- fourfold-coordinated vacancy adjacent to one Y dopant in polar HfO$_{2}$ at Δμ(O) = −2 eV: VASP (HSE06 single points, Freysoldt) (remark: Fermi level 2 eV below the conduction edge) defect formation energy (DFE) 3.28 eV